First-principles data

Within GGA-PBE, BaPbMn2O6 [P-6m2] is found to have an enthalpy of formation of -1.85 eV per atom.